Simulation summary

## monoclinic Ni3Bi4 [No. 12]
r2SCAN meta-GGA results
mean Bader effective charge QB of Ni: -0.23 e
mean Bader effective charge QB of Bi: 0.17 e

## orthorhombic CsCrI3 (caesium chromium triiodide) [No. 60]
r²SCAN+U+rVV10 results
mean Bader effective charge QB of Cs: 0.84 e
mean Bader effective charge QB of Cr: 1.12 e
mean Bader effective charge QB of I: -0.65 e

## tetragonal Sr2Pd4SnSi3 [No. 115]
r2SCAN meta-GGA results
mean Bader effective charge QB of Sr: 1.40 e
mean Bader effective charge QB of Pd: -0.88 e
mean Bader effective charge QB of Sn: 0.31 e
mean Bader effective charge QB of Si: 0.13 e

## tetragonal MnGa [No. 139]
r2SCAN meta-GGA results
mean Bader effective charge QB of Mn: 0.20 e
mean Bader effective charge QB of Ga: -0.20 e